Q: What does ωB97M-V/SMD//B3LYP-D4 with no outer waters give for the aqueous species Sn(C₃H₄N₂)(OH)(H₂O)⁺ (distorted trigonal pyramidal, singlet, ligand bound by 1 ring N, protonated at ring N; ligand, in any protonation state: imidazole)?
A: The Sn–ligand Wiberg bond order (ring N donor) is 0.47, the tin–hydroxo Wiberg bond order (WBO) is 0.68 and the WBI(Sn–OH₂) is 0.29.

Task: estimate the ωB97M-V/SMD//B3LYP-D4 with no outer waters result for the aqueous species Sn(C₂H₃N₃)(OH)(H₂O)₂⁺ (distorted seesaw, singlet, ligand bound by 1 ring N, protonated at ring N; ligand, in any protonation state: 1,2,4-triazole).
Answer: Sn–ligand Wiberg bond order (ring N donor) 0.39, tin–hydroxo Wiberg bond order (WBO) 0.65, smallest Wiberg bond order among the Sn–OH2 bonds 0.23 and highest WBI among the Sn–H2O bonds 0.24